Computed values

Calculations on monoclinic H$_{16}$AsP$_{3}$F$_{4}$ (space group Cm, no. 8) with PBE+D3(BJ) yield a mean distance from P to its 3 nearest neighbours of 1.422 Å and a mean distance from As to its 3 nearest neighbours of 1.519 Å.
Calculations on Na2Mg2SbP (space group Cm) with r²SCAN yield a mean distance from P to its 3 nearest neighbours of 2.525 Å and a mean distance from Sb to its 3 nearest neighbours of 2.754 Å.